Calculated properties

6-layer stack of BN in Ab Bc Ca Ab Ca Ab stacking, sites lettered from the bottom, anions in capitals by DFT (LDA) (remark: not checked against measurements) → spacing between the facing atomic planes of layers 1 and 2 (from the bottom) 3.228 Å, spacing between the facing atomic planes of layers 2 and 3 (from the bottom) 3.233 Å, spacing between the facing atomic planes of layers 3 and 4 (from the bottom) 3.232 Å, spacing between the facing atomic planes of layers 4 and 5 (from the bottom) 3.228 Å, spacing between the facing atomic planes of layers 5 and 6 (from the bottom) 3.224 Å
3-layer stack of α-In2Se3 (fourfold side down) in AbBcA CaAbC BcCaB stacking, sites lettered from the bottom, anions in capitals by r²SCAN+rVV10 (remark: rough, as the gap is nearly or fully closed) → spacing between the facing atomic planes of layers 1 and 2 (from the bottom) 3.133 Å, spacing between the facing atomic planes of layers 2 and 3 (from the bottom) 3.134 Å